Calculated properties

Calculations on trigonal scandium niobium tin boride (ScNbSnB2) (P3m1) (temperature: 1200) with PET-MAD, by classical dynamics at 300 K yield a linear CTE at 300 K (MD, universal potential) of 10.0 ppm/°C.